Computed values

RPBE predicts that a single antimony atom on the (100) face of tantalum (remark: the same calculation in r2SCAN+rVV10 missed its lab check on barriers) has a hopping diffusion barrier in the easiest direction of 1.756 eV.